Simulation summary

r²SCAN predicts that Fe1 Pt2 (I4<sub>1</sub>/amd) has a log-log slope of magnetic moment versus volume of 0.51 and a K of 234 GPa.

r²SCAN predicts that Cu1 Fe1 Ir2 (R-3m) has a log-log slope of magnetic moment versus volume of 1.12 and a K of 248 GPa.

r²SCAN predicts that CrFe2Rh9 (P4/mmm) has a log-log slope of magnetic moment versus volume of 1.07 and a K of 241 GPa.

r²SCAN predicts that Fe5 Ga3 Ge2 (Cmcm) has a log-log slope of magnetic moment versus volume of 0.86 and a K of 122 GPa.